Computed values

In the lab, FeSbTe (P21/c) shows a density of 7.97 g/cm³ (arsenopyrite type, 298 K, X-ray density). According to DFT (r2SCAN), monoclinic FeSbTe (P21/c) has a mass per unit volume of 7.91 g/cm³, a formation energy with respect to competing phases of 82 meV atom⁻¹, a cohesive energy of the solid of 3.17 eV per atom and a Fermi-level density of states of 0.13 per eV per atom.

At the r2SCAN+rVV10 with HSE06 band edges level, the CuZn (110)/ZrSe2 monolayer junction (remark: this method failed a lab check: a barrier's change between two contacts, against spectra) shows a Schottky barrier Φn of 0.248 eV and a Schottky barrier Φp of 0.794 eV.

According to r2SCAN+rVV10 with HSE06 band edges, Imm2 Cu2SnTe3(101) on P42/nmc HfO2(101) (remark: this method failed a lab check: a barrier's change between two metals on one substrate) has a Schottky barrier Φn of 2.00 eV and a Schottky barrier Φp of 4.30 eV.

According to r2SCAN+rVV10, hexagonal Ru (10-10)/hexagonal SrAgP (10-10) has a shortest film–substrate distance of 2.33 Å and a dipole potential step across the interface of 0.807 eV.

At the r2SCAN+rVV10 level, tetragonal WB (001)/hexagonal Ta2AlC (0001) shows an interfacial work of separation of 6.04 J/m2, a shortest film–substrate distance of 2.24 Å and a contact potential difference Φ(WB) − Φ(Ta2AlC) of -0.458 eV.

At the r2SCAN+rVV10 with HSE06 band edges level, the trigonal TiTe2 (0001)/zinc-blende BeTe (110) interface (remark: this method failed a lab check: a barrier's change between two metals on one substrate) shows a Schottky barrier Φn of 1.76 eV and a Schottky barrier Φp of 0.628 eV.

At the r2SCAN+rVV10 level, pyrochlore Bi2Ru2O7 (111)/trigonal PtSe2 (0001) shows an interfacial work of separation of 0.776 J/m2, a shortest film–substrate distance of 2.62 Å and a contact potential difference Φ(Bi2Ru2O7) − Φ(PtSe2) of -1.20 eV.

According to r2SCAN+rVV10 with HSE06 band edges, the cubic YH2 (111)/trigonal PtS2 (0001) interface (remark: this method failed a lab check: a barrier's change between two metals on one substrate) has a Schottky barrier Φn of 0.541 eV and a Schottky barrier Φp of 0.659 eV.

According to r2SCAN+rVV10 with HSE06 band edges, a cubic InP (100)/cubic TiNiSn (100) stack, fit 3 has a valence band discontinuity ΔEv (positive if higher in InP) of 0.125 eV and a conduction band discontinuity ΔEc (positive if higher in InP) of 0.911 eV.

At the r2SCAN+rVV10 with HSE06 band edges level, a rhombohedral Ba2NF (0001)/hexagonal WSe2 (0001) stack, fit 2 shows a valence band discontinuity ΔEv (positive if higher in Ba2NF) of 0.768 eV and a conduction band discontinuity ΔEc (positive if higher in Ba2NF) of 1.19 eV.

At the r2SCAN+rVV10 with HSE06 band edges level, a cubic YNiBi (100)/rock-salt MgO (100) stack shows a valence band discontinuity ΔEv (positive if higher in YNiBi) of 3.84 eV and a conduction band discontinuity ΔEc (positive if higher in YNiBi) of -2.64 eV.

According to an estimate of the branch point (r2SCAN), orthorhombic ordered Mg0.5Zn0.5S (Pna21) has a charge neutrality level above the VBM of 2.04 eV.

At the r2SCAN+rVV10 with HSE06 band edges level, P42/nmc Nb4O5(100) on Pn-3m Ag2O(110) (remark: this method failed a lab check: a barrier's change between two metals on one substrate) shows a Schottky barrier Φn of -0.0234 eV and a Schottky barrier Φp of 1.05 eV.

At the r2SCAN+rVV10 level, orthorhombic GeF2 (011)/rhombohedral GaBO3 (10-11) shows an interfacial work of separation of 0.641 J/m2, a shortest film–substrate distance of 1.90 Å and a dipole potential step across the interface of -0.370 eV.

According to r2SCAN+rVV10, orthorhombic Ba2ZnAs2 (010)/fergusonite GdNbO4 (110) has an interfacial work of separation of 1.07 J/m2, a shortest film–substrate distance of 2.54 Å and a dipole potential step across the interface of 0.233 eV.

According to r2SCAN+rVV10, the Cu (001)/PbWO4 (001) interface has an interfacial distance of 1.65 Å.